{"compound": "amorphous In-Ga oxide (In:Ga = 2:1)", "system": "Ga atom (neighbours O at 1.80, 1.88 and 1.90 Å; H at 1.73 Å; nearest metal In at 3.21 Å; 1.73 Å from the defect) at an O vacancy holding one H (charge +1; as H on metal; the missing O was bonded to 2 In and 1 Ga; nearest metals Ga at 1.9 Å, In at 2.1 Å, In at 2.2 Å, In at 3.4 Å and In at 3.6 Å)", "method": "DFT-r2SCAN", "remark": "not checked against measurements; a learned potential made the glass; without the cell's charged background, about 0.2 eV higher per unit of positive charge; with the core hole its sign may differ", "initial-state Ga 1s binding-energy shift (relative to its element's mean in the defect-free film) [eV]": 0.69, "initial-state Ga 1s binding-energy shift (relative to the same atom without the defect) [eV]": 0.67}
{"compound": "low-cristobalite SiO2(101) (single-silanol coverage: 4.9 nm⁻²)", "system": "band of the Si-O stretch of O bonded to Hf and Si (mixed with the Hf-O stretch of O bonded to Hf and Si; one mode per cell) at the reacting site after the step O-HfCl3* + H2Se → O-HfCl2(SeH)* + HCl (earlier: HfCl4 binds at O-H and loses Cl as HCl), cell area 1.6 nm²", "method": "DFT-PBEsol", "remark": "such values missed their lab check in r2SCAN+rVV10; the product may have lower forms", "harmonic wavenumber [cm-1]": 1006}
{"compound": "amorphous In-Ga-Zn oxide (In:Ga:Zn = 2:1:1)", "system": "Ga atom (bonded to 4 O and 1 H; to 5 O without the defect; 1.77 Å from the defect) at an O vacancy holding one H (charge +1; as H on metal; the missing O was bonded to 1 In, 2 Ga and 1 Zn; nearest metals Ga at 1.8 Å, Zn at 1.8 Å, In at 2.2 Å, Ga at 2.9 Å and In at 3.7 Å)", "method": "HSE06 on r²SCAN geometries", "remark": "such values missed their lab check; a learned potential made the glass", "quadrupole coupling C_Q of ⁷¹Ga [MHz]": 33.8}
{"compound": "surface obtained from clean α-Al2O3(0001) by exchanging 5.1 O/nm² for 2 Br apiece", "system": "1.37 nm² surface cell", "method": "RPBE//r²SCAN+rVV10", "remark": "a rebuilt layer, which a real surface needn't reach", "shift of the vacuum level from the unmodified surface (against the potential deep in the slab) [eV]": 3.66}
{"compound": "hexagonal aluminium nitride (AlN)", "space_group": "P6_3mc, #186", "system": "cleavage along a (10-10) plane doped with Sb at N sites, hexagonal wurtzite, antimony at 1.62 atoms per nm² or 1 per 4 primitive cells in the plane, uncharged cell, split between atomic planes 1.79 Å apart exposing Al and N on both surfaces, Sb on the relaxed free surface after separation", "method": "DFT-r2SCAN", "Bader charge of Sb [e]": -1.81, "shortest Sb-Al distance [Å]": 2.533, "height of Sb above the outermost host atom [Å]": 1.35}
{"compound": "an intermediate of the gas-phase reaction Ru(C2H5)Cp(CO)2 + Si(NH2)4 → Ru(C2H5)(NH2)(CO)2 + Si(NH2)3(cyclo[CHCHCHCHCH])", "system": "singlet, with both the old and the new bonds; second reactant: a molecular model of an amino group; surface modeled: silicon nitride", "method": "ωB97X-D3(BJ)", "Ru-C distance (bond that the reaction breaks) [Å]": 2.50, "Ru-C Mayer bond order (bond that the reaction breaks)": 0.60, "Si-N distance (bond that the reaction breaks) [Å]": 1.95, "Si-N Mayer bond order (bond that the reaction breaks)": 0.77, "Ru-N distance (bond that the reaction forms) [Å]": 2.10, "Ru-N Mayer bond order (bond that the reaction forms)": 0.51}
{"compound": "amorphous In-Ga oxide (In:Ga = 1:2)", "system": "O atom (bonded to 2 In and 1 Ga at 1.83 to 2.26 Å), defect-free, quenched sample 5", "method": "LAK on r²SCAN geometries", "remark": "such values missed their lab check; a learned potential made the glass", "quadrupole coupling C_Q of ¹⁷O [MHz]": 4.95}
{"compound": "GaAl3P4", "space_group": "P-43m", "system": "S on P's site, an ordered alloy", "method": "r²SCAN with HSE06 band edges + a hydrogenic model with r²SCAN's band mass", "remark": "this method missed its lab check", "transition level above valence band (+1/0) [eV]": 2.16, "transition level below conduction band (+1/0) [eV]": 0.15}